First-principles data

When CsSrMnS₄ (No. 11) is calculated with r²SCAN+rVV10, the calculated minimum direct band gap is 0.81 eV.
When IrPtGa₂ (No. 123) is calculated with r2SCAN meta-GGA, the reflectance at 450 nm is 44 %, the reflectance at 550 nm is 51 %, the reflectance at 633 nm is 54 % and the reflectance at 650 nm is 55 %.
When InBi₄ (No. 12) is calculated with r²SCAN+rVV10, the reflectance at 450 nm is 77 %, the reflectance at 550 nm is 78 %, the reflectance at 633 nm is 80 % and the reflectance at 650 nm is 80 %.
We ran r2SCAN meta-GGA on Sr3Zn4Ga2 (C2/m) and found that its electronic DOS at the Fermi energy is 0.47 per eV per atom.
We ran r2SCAN meta-GGA on Sr2ZnSnS5 (Cmc21) and found that its hole effective mass along c is 0.43 m_0, its effective mass of holes in the a direction is 1.3 m_0 and its effective mass of holes in the b direction is 2.1 m_0.
When Ba₄Fe₃Se₁₀ (No. 14) is calculated with r²SCAN+rVV10, the effective mass of holes in the a direction is 0.62 m_0, the effective mass of holes in the b direction is 0.62 m_0 and the hole effective mass mh* normal to the (001) plane is 20 m_0.
When RhPt (No. 166) is calculated with r2SCAN meta-GGA, the reflectance at 450 nm is 75 %, the reflectance at 550 nm is 80 %, the reflectance at 633 nm is 80 % and the reflectance at 650 nm is 80 %.
When CsHgSbCl₆ (No. 149) is calculated with r²SCAN+rVV10, the electron eff. mass (ab plane) is 1.4 m_0 and the me* along c is 1.5 m_0.